{"formula": "cyclo[C(CCHO)CCHCHCH]* → cyclo[C(CCO)CCHCHCH]* + H* on Rh(211)", "xc": "rev-vdW-DF2", "TS C···H distance (bond cleavage) [Å]": 1.68, "rigid-slab imaginary frequency at the first-order saddle point, given as a positive number [cm^-1]": 739, "q_ads(TS), net Bader charge [e]": -0.91, "ΔE_ZPE‡ for the forward reaction [eV]": -0.17}
{"formula": "surface reaction CCHCCHCH(C)O_ads → CCHCCCH(C)O_ads + H_ads on single-crystal Ru(10-15)", "xc": "rev-vdW-DF2", "TS C···H distance (bond cleavage) [Å]": 1.57, "rigid-slab imaginary frequency at the first-order saddle point, given as a positive number [cm^-1]": 861, "q_ads(TS), net Bader charge [e]": -1.89, "ΔE_ZPE‡ for the forward reaction [eV]": -0.20}